| Compound | Symmetry | Method | Average nearest-neighbor distance at the 3-coordinate In site [Å] |
|---|---|---|---|
| CuAgIn2S3Te | Cm | HSE06 | 2.503 |
| InSeS | C2/m | r2SCAN+D3(BJ) | 2.633 |
| InHOSe | P2_1/m | r²SCAN | 2.310 |